Calculated properties

According to DFT-r2SCAN, tetragonal Ta<sub>3</sub>Mo<sub>3</sub>N<sub>4</sub> in P4mm has a ΔE<sub>f</sub> of -0.86 eV/atom.